First-principles data

In4P3As (R3m) | DFT-PBEsol (remark: doubtful: the gap is so narrow that the bands may be inverted) | directional harmonic mean hole mass ⟨1/m$_h$*⟩⁻¹ 0.059 m_e
TiInCu$_2$LiSe$_4$ (P$\bar{4}$2m, #111) | DFT-r2SCAN (remark: doubtful) | directional harmonic mean hole mass ⟨1/m$_h$*⟩⁻¹ 0.844 m_e
HfLiScSe$_4$ (Imma, #74) | DFT-PBEsol | directional harmonic mean hole mass ⟨1/m$_h$*⟩⁻¹ 0.318 m_e
Pb$_3$GeO$_5$ (P$\bar{4}$3m, #215) | rSCAN | directional harmonic mean hole mass ⟨1/m$_h$*⟩⁻¹ 0.711 m_e
Ca3N2 (P63/mmc) | TASK | directional harmonic mean hole mass ⟨1/m$_h$*⟩⁻¹ 1.714 m_e | median ħω of optical transitions 6.148 eV
BaLi4Sb2 (R-3m) | SCAN+rVV10 | directional harmonic mean hole mass ⟨1/m$_h$*⟩⁻¹ 0.353 m_e
double perovskite TaAlSr$_2$O$_6$ (Fm$\bar{3}$m, #225), +1.5% biaxial strain in the (110) plane | DFT-PBEsol (remark: doubtful) | directional harmonic mean hole mass ⟨1/m$_h$*⟩⁻¹ 1.146 m_e
Pb$_3$MgS$_4$ (C2/m, #12) | DFT (LDA) | directional harmonic mean hole mass ⟨1/m$_h$*⟩⁻¹ 0.224 m_e
MgCu2SiSSe3 (Cm), +1.6% biaxial strain in the (001) plane | DFT-PBEsol | directional harmonic mean hole mass ⟨1/m$_h$*⟩⁻¹ 0.396 m_e | elastic strain energy 2.540 meV per atom | direction-averaged in-plane stress σ$_{ip}$ (positive for tension) 1.223 GPa
ordered Ga$_{0.5}$Al$_{0.5}$Se (P$\bar{6}$m2, #187), -3% biaxial strain in the (0001) plane, other dimensions held | r²SCAN+D3(BJ) | directional harmonic mean hole mass ⟨1/m$_h$*⟩⁻¹ 0.406 m_e | median ħω of optical transitions 5.535 eV | elastic strain energy 19.75 meV per atom | direction-averaged in-plane stress σ$_{ip}$ (positive for tension) -4.454 GPa
C$_4$H$_5$BrAtN$_3$ (P$\bar{1}$, #2) | rev-vdW-DF2 (remark: doubtful) | directional harmonic mean hole mass ⟨1/m$_h$*⟩⁻¹ 4.273 m_e
alpha-V$_2$O$_5$, +1.5% shear strain between [001] and [010] | DFT (LDA) | directional harmonic mean hole mass ⟨1/m$_h$*⟩⁻¹ 2.469 m_e
SbInO$_3$ (Pnma, #62) | DFT-PBEsol | directional harmonic mean hole mass ⟨1/m$_h$*⟩⁻¹ 1.707 m_e | Voigt–Reuss–Hill shear modulus 55.49 GPa | VRH Young's modulus 145.1 GPa | Poisson's ratio from the Hill-averaged bulk and shear moduli 0.307 | longitudinal sound speed in the polycrystalline material 5.296 km/s
Na2Ge4O9 (Pca21) | vdW-DF-cx | directional harmonic mean hole mass ⟨1/m$_h$*⟩⁻¹ 2.379 m_e
ordered Mg$_{0.5}$Cd$_{0.5}$CN$_2$ (R$\bar{3}$m, #166) | WC | directional harmonic mean hole mass ⟨1/m$_h$*⟩⁻¹ 1.230 m_e
CrBiI$_6$ (C2, #5) | DFT-HSE06 | directional harmonic mean hole mass ⟨1/m$_h$*⟩⁻¹ 1.110 m_e | largest atomic spin magnetic moment 3.273 μB